AM05 run on trigonal Sc2O2Se (P-3m1) finished: incompressibility = 134 GPa
DFT (r2SCAN) run on monoclinic TaPt5 (C2/m), +3% biaxial strain in (001), no Poisson relaxation finished: mean distance to the closest neighbouring atom = 2.778 angstrom, shortest center-to-vertex distance in the Pt coordination polyhedron = 2.757 angstrom, d_max from Pt to its first coordination shell = 3.006 angstrom